Simulation summary

HSE06 gives Cu2In2S3Te (C2) an atomic volume of 23.6 Å³ per atom.
PET-OMat-S (machine-learned potential) gives TiTa2NiAl8 (Pmm2) an atomic volume of 15.5 Å³ per atom.